Computed values

1. SrCaB5O9Cl·H2O in P1: r²SCAN avg. Bader vol. (Sr) 17.8 Å^3, avg. Bader vol. (Ca) 12.2 Å^3, avg. Bader vol. (H) 1.8 Å^3, avg. Bader vol. (B) 1.3 Å^3, avg. Bader vol. (O) 13.8 Å^3, avg. Bader vol. (Cl) 30.3 Å^3
2. Pd3AgS in Pma2: r²SCAN avg. Bader vol. (Pd) 17.7 Å^3, avg. Bader vol. (Ag) 19.5 Å^3, avg. Bader vol. (S) 14.9 Å^3
3. Cd7(HPO4)2(PO4)2(SeO3)2 in P2_1/c: r²SCAN avg. Bader vol. (Cd) 15.1 Å^3, avg. Bader vol. (H) 1.4 Å^3, avg. Bader vol. (P) 2.8 Å^3, avg. Bader vol. (Se) 16.5 Å^3, avg. Bader vol. (O) 15.2 Å^3
4. Sc4CoTe in P2_1/m: r²SCAN avg. Bader vol. (Sc) 14.8 Å^3, avg. Bader vol. (Co) 31.2 Å^3, avg. Bader vol. (Te) 37.4 Å^3
5. ordered TiIn0.8Al0.2 in P4/mmm: r²SCAN avg. Bader vol. (Ti) 13.8 Å^3, avg. Bader vol. (In) 24.1 Å^3, avg. Bader vol. (Al) 19.8 Å^3
6. TlAg2IrCl6 in R-3: r2SCAN+rVV10 avg. Bader vol. (Tl) 31.5 Å^3, avg. Bader vol. (Ag) 18.9 Å^3, avg. Bader vol. (Ir) 14.7 Å^3, avg. Bader vol. (Cl) 27.4 Å^3
7. Sc2FePdC in P4/mmm: r²SCAN avg. Bader vol. (Sc) 10.6 Å^3, avg. Bader vol. (Fe) 14.7 Å^3, avg. Bader vol. (Pd) 26.9 Å^3, avg. Bader vol. (C) 13.1 Å^3
8. GaAlSb2 in P-4m2: r2SCAN+rVV10 avg. Bader vol. (Ga) 20.6 Å^3, avg. Bader vol. (Al) 10.1 Å^3, avg. Bader vol. (Sb) 42.3 Å^3
9. Cs2LiCaCl5 in Cmc2_1: r2SCAN+rVV10 avg. Bader vol. (Cs) 37.3 Å^3, avg. Bader vol. (Li) 3.8 Å^3, avg. Bader vol. (Ca) 13.3 Å^3, avg. Bader vol. (Cl) 36.6 Å^3
10. MnRhSi in Ima2: r²SCAN avg. Bader vol. (Mn) 10.9 Å^3, avg. Bader vol. (Rh) 17.4 Å^3, avg. Bader vol. (Si) 12.9 Å^3
11. Ba2SrBi2 in P-3m1: r2SCAN+rVV10 avg. Bader vol. (Ba) 33.2 Å^3, avg. Bader vol. (Sr) 24.9 Å^3, avg. Bader vol. (Bi) 64.7 Å^3
12. ordered YIr2Ge0.5Si1.5 in P-4m2: r²SCAN avg. Bader vol. (Y) 14.4 Å^3, avg. Bader vol. (Ir) 23.4 Å^3, avg. Bader vol. (Ge) 13.8 Å^3, avg. Bader vol. (Si) 10.7 Å^3
13. MgPd9Ga2 in P4/mmm: r²SCAN avg. Bader vol. (Mg) 5.4 Å^3, avg. Bader vol. (Pd) 16.5 Å^3, avg. Bader vol. (Ga) 11.9 Å^3
14. Hf4InSnC2 in P-6m2: r²SCAN avg. Bader vol. (Hf) 14.0 Å^3, avg. Bader vol. (In) 27.7 Å^3, avg. Bader vol. (Sn) 27.5 Å^3, avg. Bader vol. (C) 14.2 Å^3
15. Sc2Ti4Sn3C3 in C2/c: r²SCAN avg. Bader vol. (Sc) 10.4 Å^3, avg. Bader vol. (Ti) 10.2 Å^3, avg. Bader vol. (Sn) 27.9 Å^3, avg. Bader vol. (C) 15.1 Å^3
16. BaRhAl9 in P6_3/mmc: r²SCAN avg. Bader vol. (Ba) 25.8 Å^3, avg. Bader vol. (Rh) 36.9 Å^3, avg. Bader vol. (Al) 16.1 Å^3